CdSbP (C2) by r²SCAN+rVV10 and r²SCAN => strongest Raman line 170 cm-1, strongest Raman line percent of area 65, strongest Raman line efficiency 310000 ×10⁻⁹ per cm per sr, total Raman efficiency 480000 ×10⁻⁹ per cm per sr, mean electronic permittivity 15.68
lanthanum tantalum oxide LaTaO4 (Pbca), hole carriers by r²SCAN+SOC => Seebeck coefficient at 900 K (doping 1e+18 per cm³) 804 μV/K, Seebeck coefficient at 900 K (doping 1e+19 per cm³) 605 μV/K, Seebeck coefficient at 900 K (doping 1e+20 per cm³) 407 μV/K, Seebeck coefficient at 900 K (doping 1e+21 per cm³) 213 μV/K
SrCaCrNbO6 (Pc) by r²SCAN+U and HSE06 (remark: signs depend on the cell's orientation) => piezoelectric strain coefficient (d11) -2.1 pC/N, piezoelectric strain coefficient (d12) 0.2 pC/N, piezoelectric strain coefficient (d13) 1.6 pC/N, piezoelectric strain coefficient (d15) -0.3 pC/N, piezoelectric strain coefficient (d24) -1.3 pC/N, piezoelectric strain coefficient (d26) -0.9 pC/N
Ca2SiO4 (P21/c), absolute temperature 300 K by r²SCAN => median free path (heat carriers) 24 nm, median speed (heat carriers) 3.5 km/s, median lifetime (heat carriers) 5.8 ps
BaMgB2O5 (P21/c), absolute temperature 600 K by r²SCAN => median free path (heat carriers) 7.4 nm, median speed (heat carriers) 2.3 km/s, median lifetime (heat carriers) 2.4 ps
lanthanum yttrium vanadium oxide LaYV2O8 (I-4m2) by r²SCAN (remark: signs depend on the cell's orientation) => piezoelectric strain coefficient (d15) 1.7 pC/N, piezoelectric strain coefficient (d31) -0.5 pC/N
barium chromium arsenide BaCr2As2 (I4/mmm) by r²SCAN => thermal pressure at 300 K (a) 2.5 MPa/K, thermal pressure at 300 K (b) 2.5 MPa/K, thermal pressure at 300 K (c) 2.4 MPa/K
silver scandium telluride AgSc5Te8 (F-43m) by r²SCAN+rVV10 => mean on site force constant (Ag) 60 N/m, mean on site force constant (Sc) 102 N/m, mean on site force constant (Te) 92 N/m
La4Rh7Bi6 intermetallic (Im-3m) by r²SCAN => superconducting gap 0.14 meV, gap spread 49 %, London penetration depth 98 nm, coherence length 310 nm, Sommerfeld coefficient with phonon enhancement 35 mJ/(K² mol of formula units), states of both spins at Fermi level 0.57 per eV per atom
β-Fe2Mo3O12 by r²SCAN+U (remark: without LO-TO splitting) => highest zone-center phonon frequency 1002 cm-1
mercury beryllium telluride HgBeTe2 (P-4m2) by r²SCAN+rVV10 and r²SCAN => strongest Raman line 145 cm-1, strongest Raman line percent of area 80, strongest Raman line efficiency 6700 ×10⁻⁹ per cm per sr, total Raman efficiency 8400 ×10⁻⁹ per cm per sr, mean electronic permittivity 9.57
sodium palladium oxide Na2PdO3 (C2/m) by HSE06 => electronic permittivity 5.04, refractive index 2.24, birefringence 0.583, reflectance below the gap 0.147, electronic polarisability 9.05 Å³ per formula unit
RbMgScBr6 (P-31c) by r²SCAN+rVV10 => mean phonon frequency (Rb) 70 cm-1, mean phonon frequency (Mg) 218 cm-1, mean phonon frequency (Sc) 215 cm-1, mean phonon frequency (Br) 99 cm-1
strontium aluminum selenide SrAl2Se4 (Cccm) by r²SCAN+rVV10 => rms displacement along one axis at 298 K (Sr) 0.118 Å, rms displacement along one axis at 298 K (Al) 0.102 Å, rms displacement along one axis at 298 K (Se) 0.104 Å
scheelite-type SmAsO4 by r²SCAN => electronic permittivity 3.71, ionic permittivity 8.43, refractive index 1.93, birefringence 0.032, reflectance below the gap 0.100, electronic polarisability 8.35 Å³ per formula unit
Ta3W(PO4)6 (R3) by r²SCAN+U and HSE06 => static dielectric constant 9